Computed values

| Formula | Symmetry | Functional | Result |
|---|---|---|---|
| RuCo3Eu2P4 | C222 | r²SCAN | density 7.31 g/cm³; energy above competing phases 12 meV/atom; cohesive energy 4.78 eV/atom; states at Fermi level 0.61 per eV per atom |
| MnAgK2Cl6 | P21/c | GGA-PBE | density 2.81 g/cm³; energy above competing phases -9 meV/atom; cohesive energy 3.01 eV/atom |
| Pd3Ca2Sb4 | I4/mmm | r²SCAN | density 6.96 g/cm³; energy above competing phases 20 meV/atom; cohesive energy 3.73 eV/atom; states at Fermi level 0.40 per eV per atom |
| Co3Rb3F14 | C2/m | r²SCAN+U | density 3.28 g/cm³; energy above competing phases 52 meV/atom |